With r²SCAN, we obtain for Zn2SnO4 (P4122) doped with Al on 3.12% of the Zn sites (7.7×10²⁰ cm⁻³) (ordered neutral dopants, site CN = 6 (O neighbors), undoped-host lattice (r2SCAN), w/o SOC) (remark: not checked against measurements) an impurity scattering potential for electrons (rms matrix element times cell volume) at q = 0.63 Å⁻¹ and 1.11 eV from the conduction band edge of 22 eV Å³.
With r²SCAN, we obtain for diamond (space group Fd-3m) doped with 3.12 at.% substitutional aluminum on carbon sites (5.5×10²¹ atoms/cm³) (periodic neutral impurities, r2SCAN lattice of the undoped host, spin-orbit coupling neglected) (remark: not checked against measurements; its carriers are neither clearly free nor bound; the valence band edge is ill-defined) a doping-induced shift of the lowest sublevel of the split valence band edge of -1.480 eV, a spectral weight of the lowest sublevel of the split valence band edge of 27 %, an energy of the second-lowest VBM-derived level in the doped crystal relative to the undoped VBM of 0.844 eV and a spectral weight of the second-lowest VBM-derived level of 67 %.
Calculations on a F–Ca defect pair (F_O–Ca_Al) in alpha-aluminum(III) oxide (space group R-3c) (q = -2) with r²SCAN (remark: such values missed their lab check, which had only other elements) yield an initial-state Al 2p BE shift vs. pristine bulk (one atom, 2.0 Å from defect center) of -0.57 eV, an initial-state Al 2p BE shift vs. pristine bulk (one atom, 2.2 Å from defect center) of -0.80 eV, an initial-state Al 2p BE shift vs. pristine bulk (one atom, 2.6 Å from defect center) of -1.62 eV and an initial-state Al 2p BE shift vs. pristine bulk (one atom, 2.8 Å from defect center) of -0.37 eV.
Calculations on the band of the symmetric W-N stretch of N bonded to two C and two W (mixed with the torsion of CH3 bonded to N; one mode per cell) at the reacting site after the step SiMe3(NMe2) → SiMe3* + NMe2* on W(110) covered by half a monolayer of O in 3-fold hollow sites with (2×1) periodicity (supercell cross-section 1.1 nm²) with GGA-PBEsol (remark: not checked against measurements; the product may have lower forms) yield a per-cell infrared absorption intensity for light polarized normal to the surface of 0.3 km/mol.
With HSE06, we obtain for a vacancy–Lu defect pair (V_O–Lu_Hf) in baddeleyite-type hafnium(IV) oxide (O site in a shell of 3 Hf, mean radius 2.08 Å, charge states +1 and 0 with net moments of 0 μB and 1 μB respectively, the 0 state being metastable) (remark: the host also self-traps holes; such energies were too low in their lab check) a vertical luminescence energy for valence-band hole capture, initial defect charge 0 of 2.66 eV and a vertical excitation energy from the VBM to the defect level, initial charge state +1 of 5.28 eV.
With r2SCAN+rVV10, we obtain for a polar tetragonal (P4mm) PbZr0.5Ti0.5O3(001) slab between the (001) faces of two short-circuited palladium electrodes (16 cation planes thick, ending in (Zr,Ti)O2 below and PbO above, ordered alloy, fcc Pd strained to fit the film, single domain, polarized toward the top interface, at the interface that the polarization points toward) (remark: not checked against measurements) an interplanar distance from the film's interfacial cation layer to the nearest electrode plane of 2.10 Å, a buckling Δz of the first electrode plane of 0.00 Å, a total Bader charge in the interface-side half of the electrode slab of -1.52 e/nm², an average atoms-in-molecules (AIM) charge q(O) of the film's outermost oxygen of -1.17 e and a maximum O–cation rumpling at the film's termination (positive for O outward) of -0.46 Å.
With r²SCAN, we obtain for an O atom (bonded to 1 In and 3 Zn; 3.51 Å from the defect) at an O vacancy holding one H (charge -1; as H on metal; the missing O was bonded to 3 In; nearest metals In at 1.7 Å, In at 1.7 Å, In at 2.2 Å, Zn at 3.1 Å and Zn at 3.3 Å) in InGaZnO4 in a low-density amorphous state at 4.75 g/cm³ (remark: such values missed their lab check; a learned potential made the glass; it may ionize in a larger cell; metals trap two of the electrons, and in HSE06 such forms are almost never as stable as charge +1) a ¹⁷O C_Q of -1.74 MHz and a quadrupolar asymmetry of 0.40.
With HSE06-D3(BJ)//r2SCAN+rVV10, we obtain for the reaction Mg(CNCH3)2* + 2 Cl* → Mg vacancy + MgCl2(CNCH3)2(g) at a top Mg atom (originally bonded to 5 Cl) on (10-14) MgCl2 (1.56 nm^2 surface supercell) (remark: not checked against measurements; a state may be metastable) an energy to desorb the etch product of 2.97 eV.
Calculations on the aqueous cleavage of the Si-Si bond of Si(OH)3-Si(SiH3)3 (a cluster model of silicon) by water (3 further explicit waters, in pure water, associative path) with PBE0-D3(BJ)/SMD//B3LYP-D4 (remark: this method missed its lab check) yield a Gibbs free energy barrier at 25 °C (largest rise from the reactants or any preceding minimum) of 65.4 kJ/mol and a log10(k_Eyring/s⁻¹) per bond at 25 °C in pure water of 1.3.
With r²SCAN, we obtain for a Te–Pt defect pair (Te_Si–Pt_Si) in elemental silicon (Si) (energetically preferred configuration in each charge state) a relaxation volume ΔV_rel of the +2 charge state, Fermi energy at the valence band edge of 12.0 Å^3, a relaxation volume in charge state +2 with the Fermi level at the conduction band minimum of 6.3 Å^3, a dE_f/dε_∥ ((001) biaxial strain, tension positive, charge state +2, EF = E_VBM) of -92 meV/%, a dE_f/dε for uniaxial stress ∥ [110] (ε > 0 in tension, q = +2, EF = E_VBM, min. over orientations) of -101 meV/% and an upper limit over orientations of the formation energy vs. tensile strain slope, uniaxial stress along [110], charge +2, Fermi energy at the valence band edge of 15 meV/%.
Calculations on the reaction Y(OCH3)* + F* + CH3OH(g) → Y(OCH3)2* + HF(g) at a top Y atom (originally bonded to 3 O and 3 F) on Y2O3(111) (bixbyite, Ia-3, fluorinated surface, 3.1 F/nm²) (1.94 nm^2 surface supercell) with rev-vdW-DF2//r2SCAN+rVV10 (remark: not checked against measurements) yield a reaction energy for uptake of the ligand of 0.52 eV.
With r2SCAN+rVV10, we obtain for single V atom on free-standing monolayer 1H-MoSe2 with one Se of the top layer substituted by O (most stable binding configuration) (remark: a lower state that displaces an atom of the sheet isn't counted) a distance of closest approach between V and Se atoms of 2.52 Å.
With ωB97M-V//ωB97X-D3(BJ), we obtain for the gas-phase protolysis NbBr5 + (CH3)3CNH2 → Nb((CH3)3CNH)Br4 + HBr (remark: this method missed its lab check on transition metals' reaction enthalpies) a reaction enthalpy ΔHr (298 K) of -0.5 kJ/mol, a reaction free energy ΔG at 100 °C and 1 bar of 6.0 kJ/mol, a reaction free energy ΔG at 200 °C and 1 bar of 8.1 kJ/mol, a reaction free energy ΔG at 300 °C and 1 bar of 10.2 kJ/mol and a reaction free energy ΔG at 400 °C and 1 bar of 12.2 kJ/mol.
With HSE06-D3(BJ)//r2SCAN+rVV10, we obtain for the etch step *Ga + *NH2 + HF(g) → *Ga-F + NH3(g) (HF turning NH2 into NH3; once the site has reacted with 1 HF) on F/H-terminated GaN(10-10) (one F per surface Ga, one H per surface N) (supercell cross-section 0.99 nm²) (remark: not checked against measurements) an adsorption energy E_ads before reaction (negative = exothermic) of -0.57 eV, a ΔE_rxn with reactants and products at infinite separation of 0.21 eV, a reaction energy from separated reactants to separated products at the most favorable site found of -0.24 eV and a reaction energy before product desorption (relative to isolated reactants) of -0.50 eV.
Calculations on the reaction O-Mn(C5H5)* + H2O → O-Mn(OH)* + CpH (co-reactant's ligand exchange; following O-H* + MnCp2 → O-Mn(C5H5)* + CpH; the grafted Mn is bonded to one O and one OH of the surface) on hydroxylated (101) surface of α-cristobalite SiO2, 4.9 OH nm⁻², all single silanols (periodic surface cell, 1.63 nm²) with r2SCAN+rVV10 (remark: the reference surface isn't in its lowest form; the reference surface relaxed to a lower form) yield a q_Bader of the reacting Mn atom at the TS of 1.48 e, a q_Bader of the reacting O atom at the TS of -1.22 e and a q_Bader of the reacting H atom at the TS of 0.41 e.
With harmonic transition-state theory on r2SCAN+rVV10//rev-vdW-DF2, we obtain for the reaction Pt(MeCp)(CH3)3* → Pt(MeCp)(CH2)(CH3)2* + H* on Pt(111) (remark: the same calculation in rev-vdW-DF2 missed its lab check on barriers; an adsorbate's ring lies on the surface, and has nearly left its metal) a base-10 logarithm of the per-site reverse rate constant in s⁻¹ at 300 °C and unit coverages of -10.3.
Calculations on the aqueous cleavage of the Hf-O bond of Hf(OH)3-OHf(OH)3 (a cluster model of HfO2) by H3PO4 (no further explicit waters, etchant at 1 mol/L, a path on which the metal first binds the new group) with LC-ωPBE-D3(BJ)/SMD//B3LYP-D4 (remark: this method missed its lab check; includes the metal's uptake of water; the metal may hold too few waters; forms with a further bridge, which can be much lower, were left out) yield a Gibbs energy change ΔG for forming the prereaction complex from the separated reactants at 25 °C of -25.9 kJ/mol, a relative Gibbs energy of intermediate 1 (bond intact, new group other than H2O on the metal center, 25 °C, separated reactants = 0) of -32.5 kJ/mol, a free energy of intermediate 2, with the bond unbroken and a new non-aqua ligand on the metal centre, relative to the isolated reactants at 25 °C of -84.7 kJ/mol, a ΔG of INT3 vs. separated reactants (bond intact, new ligand other than H2O on the metal, 25 °C) of -61.1 kJ/mol, a ΔG‡ of TS4 measured from the separated reactants (Hf–O bond-forming step, 25 °C) of -49.6 kJ/mol and a ΔG(INT4) vs. separated reactants, bond intact and a new non-water ligand on the metal, 25 °C of -91.6 kJ/mol.
With HSE06, we obtain for a C–B defect pair (C_N–B_Al) in aluminium nitride (AlN) (charge 0, spin 1/2, about C1 symmetry, nucleus: N with 1 B at 1.66 Å and 3 Al at 1.91 to 1.92 Å, 2.66 Å from the atom with the most spin) a principal component of A(¹⁴N) with the smallest absolute value of 5.65 MHz, an intermediate-magnitude principal value of the ¹⁴N hyperfine tensor of 5.73 MHz, an A(¹⁴N) principal value (largest in magnitude) of 11.9 MHz and a core spin-polarisation contribution to the ¹⁴N Fermi contact term of -1.85 MHz.
With ωB97X-D3(BJ), we obtain for gaseous Ir(CH2CHCH2)(C2H5)I(CO)3 a dipole moment μ of 3.75 D.
Calculations on a Ga atom (bonded to 4 O; 3.61 Å from the defect) at an O vacancy holding one H (charge -1; as H on metal; the missing O was bonded to 1 In and 2 Ga; nearest metals Ga at 1.3 Å, Ga at 1.8 Å, In at 2.4 Å, Ga at 3.1 Å and Ga at 3.6 Å) in In-Ga-O in the amorphous phase (In:Ga at. ratio 1:5) with LAK on r2SCAN geometries (remark: such values missed their lab check; a learned potential made the glass; the structure isn't a minimum in HSE06; it may ionize in a larger cell; metals trap two of the electrons, and in HSE06 such forms are almost never as stable as charge +1) yield a gallium-71 quadrupolar coupling C_Q of 11.9 MHz.
With r²SCAN, we obtain for Ge on Zr's site next to Si on Zr's site in monoclinic ZrO2 (space group P21/c) (in its lowest form at each charge) (remark: not checked against measurements) a relaxation volume ΔV_rel of the -2 charge state, Fermi energy at the valence band edge of 18.1 Å^3, a relaxation volume in charge state -2 with the Fermi level at the conduction band minimum of 17.9 Å^3, a dE_f/dε_∥ ((001) biaxial strain, tension positive, charge state -2, EF = E_VBM) of -49 meV/% and a rate of change of formation energy with axial tensile strain, stress applied along [100] only, charge -2, electron chemical potential at the valence band maximum of -155 meV/%.
Calculations on an O–Mg defect pair (O_C–Mg_Si) in 4H-carborundum (4H polytype, charge -1, spin 1/2, on the hexagonal site of C and the quasi-cubic site of Si, about Cs symmetry, nucleus: C with 4 Si at 1.88 to 1.89 Å, 4.45 Å from the atom with the most spin, mean of 2 alike) with DD-PBE0 on HSE06 geometries yield a carbon-13 contact hyperfine coupling of 23.8 MHz, a ¹³C anisotropic hyperfine parameter b (A∥ = a + 2b) of 1.68 MHz and a net spin within the atom's Voronoi cell of 0.018 electrons.
Calculations on the reaction iPr-amd* → CH3CH(CH3)NCCH3* + CH3CH(CH3)N* on Al-terminated NiAl(100) (iPr-amd: N,N'-diisopropylacetamidinate) with optB88-vdW//rev-vdW-DF2 (remark: not checked against measurements) yield a ΔE_rxn (species adsorbed separately) of -0.68 eV.
With HSE06 on r2SCAN geometries, we obtain for an O atom (bonded to 2 In, 1 Ga and 1 Zn; to 2 In and 1 Ga without the defect; 2.63 Å from the defect) at interstitial H (charge -1; as a hydroxyl; nearest metals Ga at 2.4 Å, Zn at 2.5 Å, Ga at 2.8 Å, In at 2.8 Å and Zn at 3.0 Å) in amorphous mixed oxide of indium, gallium and zinc in the atomic proportions 1:4:1 (remark: such values missed their lab check; a learned potential made the glass; metals trap two of the electrons, and in HSE06 such forms are almost never as stable as charge +1) a ¹⁷O C_Q of 4.55 MHz.
Calculations on gaseous Hf(OEt) (name: ethoxohafnium) with binary-encounter-Bethe (BEB) theory on G0W0 levels//ωB97X-D3(BJ) (remark: not checked against measurements) yield an electron-impact total ionization cross section (TICS) at 50 eV of 14.3 Å², an electron-impact total ionization cross section (TICS) at 70 eV of 14.4 Å², an electron-impact total ionization cross section (TICS) at 100 eV of 13.6 Å², an electron-impact total ionization cross section (TICS) at 200 eV of 10.5 Å², an electron-impact total ionization cross section (TICS) at 500 eV of 6.08 Å² and an electron-impact total ionization cross section (TICS) at 1000 eV of 3.67 Å².
With HISS, we obtain for Ti-site Fe in rutile (titanium(IV) oxide) (M_tot = 4 μ_B at q = +2, M_tot = 3 μ_B at q = +1) (remark: one charge is never the lowest (negative U); the spin is unsure; a lower electronic state was found; depends on the cell's size; such values missed their lab check) a Franck–Condon energy EFC in final charge state +2, from the ground-state geometry of initial charge state +1 of 1.13 eV, a Huang–Rhys factor in charge state +2, starting from the geometry of charge state +1 of 27, an effective phonon frequency ħΩ for charge state +2 in the +2/+1 configuration coordinate diagram of 36 meV, a Franck–Condon energy EFC in final charge state +1, from the ground-state geometry of initial charge state +2 of 1.18 eV, a Huang–Rhys factor in charge state +1, starting from the geometry of charge state +2 of 29 and an effective phonon frequency ħΩ for charge state +1 in the +2/+1 configuration coordinate diagram of 36 meV.
With dielectric-dependent r2SCAN hybrid on r2SCAN geometries, we obtain for N_Ge at the perfect screw dislocation in germanium (Ge) (space group Fd-3m) (Burgers vector 1/2⟨110⟩, line along ⟨110⟩, core structure: glide set, reconstructed with a double period, one defect per 16.1 Å of line) (remark: the same calculation in r2SCAN missed its lab check in Si; an electronic state is unsure) a defect–dislocation interaction energy at defect charge q = -1, with attraction counted as positive of 1.65 eV.
Calculations on Ca/Ta co-substituted Pca2₁ Hf0.5Zr0.5O2 (Ca on 3.12% of cation sites, Ta on 6.25% of cation sites) (zero stress, single Zr15Hf14Ta2CaO64 SQS, homogeneous polarization switching via the tetragonal phase) with GGA-PBEsol (remark: not checked against measurements) yield a ΔEsw (switching barrier) of 53.4 meV per formula unit, an E_reversed − E_initial (dopants fixed in place) of -3.8 meV per formula unit and a half the switched polarization along c of 54.6 μC/cm2.
Calculations on gaseous Ni(CH3C(O)O)Cp with ωB97M-V//ωB97X-D3(BJ) yield a lowest-energy spin multiplicity of 3.
With ωB97M-V/C-PCM//B3LYP-D4, we obtain for aqueous H2O attack on the Si-O bond of the Si(OH)3-OSi(CH3)3 cluster (silylated oxide or low-k film model) (microsolvated by 3 additional waters, in pure water, associative channel, not the lowest located) (remark: this method missed its lab check) a Gibbs free energy barrier at 25 °C (largest rise from the reactants or any preceding minimum) of 114.6 kJ/mol.
Calculations on Ga on Hf's site next to Y on Zr's site in HfZrO4 (space group Pc) (polar orthorhombic phase, Hf and Zr in alternate (001) planes, charge -1, spin 1/2, about C1 symmetry, nucleus: Zr with 7 O at 2.00 to 2.30 Å, 3.15 Å from the atom with the most spin) with HSE06 (remark: this charge is never the stable one; the isotropic part is numerically unsure by about 3 MHz; the isotropic part lacks core polarization) yield an isotropic hyperfine parameter a for zirconium-91 of 2.24 MHz.
With r2SCAN with semicore states, we obtain for an O atom (bonded to 3 In and 1 Zn at 2.00 to 2.27 Å) in amorphous mixed oxide of indium, gallium and zinc in the atomic proportions 5:1:3 (quenched, defect-free, sample ID 6) (remark: such values missed their lab check; a learned potential made the glass) a ¹⁷O C_Q of -2.15 MHz.